First-principles data

SiH2(NHtBu)2 adsorbed on hydroxylated hexagonal La2O3(0001), with 10.0 OH per nm² (coverage 0.83 per nm², intact) was studied in r2SCAN+rVV10 (remark: one of several forms of this termination; the surface is metastable, as it has a lower form; a bond of the surface opens), where its minimum Si-La distance between adsorbate Si and surface La equals 3.56 Å, its minimum N-La distance between adsorbate N and surface La equals 3.04 Å, its minimum H-La distance between adsorbate H and surface La equals 2.44 Å, its minimum Si-O distance between adsorbate Si and surface O equals 1.73 Å, its min. d(H···N), H-bond with surface O-H as the donor equals 2.11 Å and its maximum change in Si–H bond length upon adsorption equals 0.148 Å.